* O6RuSnSr2 [No. 87], -0.8% [001] uniaxial strain: SevenNet-0 (machine-learned potential) volume 13.2 Å³/atom
* rhombohedral GePb$_{3}$C$_{3}$Sn [R3m]: GGA-PBEsol density 8.560 g/cm³, mean distance to the nearest neighbour 2.297 Å, lattice constant a 3.583 Å, lattice constant c 44.44 Å, mean distance from the Pb site to its first shell of neighbours 2.268 Å